DFT results

r2SCAN+rVV10 shifted to the HSE06 gap run on Pd2Te3 [Cmcm] finished: refractive index extrapolated to infinite wavelength = 3.98, electronic part of the relative permittivity (ε_el) = 15.9, refractive index n (λ = 589 nm) = 4.30, birefringence in the long-wavelength limit = 0.489, Δn at 589 nm = 1.630, threshold energy for direct absorption of 1 per micrometer = 1.09 eV